First-principles data

α-cristobalite SiO₂(101) surface with 4.9 single silanol groups/nm², reaction O-Sn(tBu)(NMe2)2* + NH3 → O-Sn(tBu)(NH2)(NMe2)* + HNMe2 (co-reactant's ligand exchange; following O-H* + Sn(tBu)(NMe2)3 → O-Sn(tBu)(NMe2)2* + HNMe2; the grafted Sn is bonded to one O of the surface), 1.63 nm² supercell by r2SCAN+rVV10 (remark: charges from the smooth valence density) → atoms-in-molecules (Bader) charge on the reacting oxygen in the activated complex -1.52 e, atoms-in-molecules (Bader) charge on the reacting tin in the activated complex 1.98 e